First-principles data

## a-InGaZnO$_{4}$ obtained at a quenching rate of 3 K ps⁻¹, Zn atom (with a share of the trapped electrons; neighbours O at 1.92, 2.09 and 2.11 Å; nearest metal Ga at 2.44 Å; 1.77 Å from the defect) at an O vacancy (charge 0; the missing O was bonded to 1 Ga and 2 Zn; nearest metals Ga at 1.4 Å, Zn at 1.8 Å, Zn at 1.9 Å, Ga at 2.9 Å and Ga at 3.0 Å)
DFT (r2SCAN) results
remark: not checked against measurements; a learned potential made the glass; with the core hole its sign may differ
initial-state Zn 1s core-level binding energy shift relative to the Zn average in the defect-free film: 0.70 eV
initial-state Zn 1s core-level binding energy shift relative to the same atom in the defect-free structure: 0.65 eV

## a-In–Ga–Zn–O with cation ratio In:Ga:Zn = 1:4:1, Zn atom (bonded to 4 O; 2.99 Å from the defect) at an O vacancy (charge +2; the missing O was bonded to 1 In and 2 Ga; nearest metals Ga at 1.7 Å, Ga at 2.1 Å, In at 2.8 Å, Zn at 3.0 Å and Ga at 3.4 Å)
DFT (r2SCAN) results
remark: not checked against measurements; a learned potential made the glass; without the cell's charged background, about 0.2 eV higher per unit of positive charge; with the core hole its sign may differ
initial-state Zn 1s core-level binding energy shift relative to the Zn average in the defect-free film: 0.48 eV
initial-state Zn 1s core-level binding energy shift relative to the same atom in the defect-free structure: 0.01 eV

## a-In–Ga–Zn–O with cation ratio In:Ga:Zn = 1:3:2, Zn atom (neighbours O at 1.91, 1.96, 1.97 and 2.11 Å; nearest metal Ga at 3.07 Å; 3.98 Å from the defect) at an O vacancy (charge +2; the missing O was bonded to 2 In, 1 Ga and 1 Zn; nearest metals Ga at 2.1 Å, In at 2.3 Å, Zn at 2.5 Å, In at 2.7 Å and Ga at 3.6 Å)
DFT (r2SCAN) results
remark: not checked against measurements; a learned potential made the glass; includes a lasting rearrangement of the glass; without the cell's charged background, about 0.2 eV higher per unit of positive charge; with the core hole its sign may differ
initial-state Zn 1s core-level binding energy shift relative to the Zn average in the defect-free film: 0.03 eV
initial-state Zn 1s core-level binding energy shift relative to the same atom in the defect-free structure: 0.71 eV

## a-In–Ga–Zn–O with cation ratio In:Ga:Zn = 3:1:2, Zn atom (bonded to 4 O; 2.37 Å from the defect) at an O vacancy holding two H (charge +2; as one H on metal and a hydroxyl; the missing O was bonded to 1 In, 1 Ga and 2 Zn; nearest metals Zn at 1.7 Å, Ga at 2.0 Å, Zn at 2.1 Å, In at 3.0 Å and Ga at 3.4 Å)
DFT (r2SCAN) results
remark: not checked against measurements; a learned potential made the glass; includes a lasting rearrangement of the glass; without the cell's charged background, about 0.2 eV higher per unit of positive charge; with the core hole its sign may differ
initial-state Zn 1s core-level binding energy shift relative to the Zn average in the defect-free film: -0.15 eV
initial-state Zn 1s core-level binding energy shift relative to the same atom in the defect-free structure: -0.41 eV